DFT results

Co2NiSi2 (space group R3m)
functional: PET-OMat-S (machine-learned potential)
modulus of rigidity (Hill average): 69.51 GPa
Hill Young's modulus EH: 186.4 GPa
elastic constant C11: 382.0 GPa
elastic constant C12: 172.1 GPa
elastic constant C13: 108.2 GPa
elastic constant C33: 266.1 GPa